Calculated properties

CCSD(T)//ωB97X-D3(BJ) run on gas-phase dissociative electron attachment e⁻ + CoCp(NH3) → CoCp⁻ + NH3 (remark: not checked against measurements; some of this molecule's thresholds have a large triples correction; a structure keeps a stray imaginary mode) finished: thermochemical threshold energy at 0 K = 0.63 eV
PBEsol run on monolayer MoTe₂ with an adsorbed Au_3 cluster, lowest-energy structure found, unreacted with the surface (remark: the same calculation in r2SCAN+rVV10 missed its lab check) finished: binding energy per atom against isolated adatoms (positive if bound) = 0.73 eV, energy to detach one atom as an isolated adatom = 1.00 eV, energy per atom relative to the bulk metal = 1.52 eV, binding energy per atom against free atoms (positive if bound) = 2.21 eV
r2SCAN+rVV10 run on antipolar orthorhombic (Pbca) ZrO2 with Si on 6.25% of the cation sites and Ce on 6.25% of the cation sites, stress-free, one quasi-random Zr28Si2Ce2O64 cell finished: effective coordination number of Si = 4.3, mean bond length of Si = 1.719 Å, effective coordination number of Zr = 6.7, mean bond length of Zr = 2.146 Å, effective coordination number of Ce = 6.7, mean bond length of Ce = 2.265 Å
RPBE//rev-vdW-DF2 run on reaction Mo((CH3)3CN)(N(CH3)2)2* → Mo((CH3)3CN)(N(CH3)2)* + N(CH3)2* on Mo/N-terminated β-Mo2N(001) (remark: the program warned about an electronic state; only an estimate, as no saddle converged) finished: activation barrier from the adsorbed reactant = 0.32 eV
HSE06 run on N_Si associated with H near the interface between SiO₂ and Si(001), model 2, at a depth of 8.3 Å in the Si from interface 1 (remark: one site in one model; the passivant doesn't stay bonded at the defect; not checked against measurements) finished: binding energy (positive if bound) relative to a free H atom (charge 0 before and after) = 2.95 eV, binding energy (positive if bound) relative to a free H atom (Fermi level at the VBM of Si) = 2.58 eV, binding energy (positive if bound) relative to a free H atom (Fermi level at mid-gap of Si) = 2.95 eV, binding energy (positive if bound) relative to a free H atom (Fermi level at the CBM of Si) = 2.71 eV
HISS run on C replacing O, with added H, close to the interface of the a-SiO₂/a-InGaZnO₄ heterostructure, model no. 2, 1.9 Å into the a-InGaZnO₄ from interface 1 (remark: one site in one model; a metastable level in HSE06; the glass itself may hold the carrier; its depth differs with its charge; the same calculation in HSE06 missed its lab check) finished: transition level above valence band of amorphous InGaZnO4 (0/-1) = 2.74 eV
r2SCAN run on amorphous multicomponent oxide with In, Ga and Zn cations in a mole ratio of 3:2:1, Ga atom (bonded to 5 O; to 4 O without the defect; 2.76 Å from the defect) at interstitial H (charge -1; as H on metal; nearest metals In at 1.8 Å, Ga at 2.0 Å, Zn at 2.0 Å, Ga at 2.8 Å and Ga at 3.1 Å) (remark: not checked against measurements; a learned potential made the glass; usually not the lowest form at this charge; without the cell's charged background, about 0.2 eV higher per unit of positive charge; with the core hole its sign may differ) finished: initial-state Ga 1s binding-energy shift (relative to its element's mean in the defect-free film) = 0.41 eV, initial-state Ga 1s binding-energy shift (relative to the same atom without the defect) = 0.00 eV
G0W0@ωB97X-D3(BJ)//ωB97X-D3(BJ) run on gaseous Mn(OH)(Me-amd), name: (N,N'-dimethylacetamidinato)(hydroxo)manganese (remark: not checked against measurements) finished: binding energy of occupied level 31 (counted from the highest, with levels of like energy grouped) = 29.0 eV